First-principles data

TASK predicts that a substitutional silicon defect (Si_C) near the SiO2-on-SiC interface (4H polytype, (1-100) plane) (4H-SiC side of interface 1, depth 0.7 Å, site with 4 Si neighbors) (remark: one site in one model; includes a wider rearrangement of the stack; a charge may be bound only by the small cell; the same calculation in HSE06 missed its lab check) has a thermodynamic charge-state transition energy (+1/0) measured from the valence band top of 4H-SiC of 0.30 eV.